Simulation summary

Calculations on Pb (111) on RuSi (110) with r2SCAN+rVV10 yield a reversible work per unit area to separate the interface into two free surfaces of 1.35 J/m², a work of adhesion (limited to the metal's work of cohesion) of 0.93 J/m², an equilibrium contact angle of 0 degrees and an interface distance d$_{int}$ of 2.72 angstrom.
With HSE06, we obtain for Sn in place of Ga or In at the interface of In0.25Ga0.75As on GaAs(001) (1.56×10¹⁴ per cm²) an energy of segregation to the interface from within GaAs of -0.07 eV, an energy of segregation to the interface from within In$_{0.25}$Ga$_{0.75}$As of 0.06 eV and a partition energy E$_{part}$ (in In$_{0.25}$Ga$_{0.75}$As − in GaAs) of -0.13 eV.
Calculations on a Ni$_{2}$Ge/InP (100) Schottky junction with r2SCAN with HSE06 band edges (remark: this method failed a lab check: a barrier's change between two contacts on one III–V crystal; this method failed a lab check: a barrier's change between two nitrides or other such compounds on Si or Ge) yield an n-type Schottky barrier of 0.44 eV and a p-type Schottky barrier of 0.90 eV.
With r2SCAN+rVV10, we obtain for BAs (111)B deposited on RbHoS$_{2}$ (0001) a work per unit area to separate the interface into two free surfaces of 0.45 J/m² and a shortest distance across the interface of 3.46 angstrom.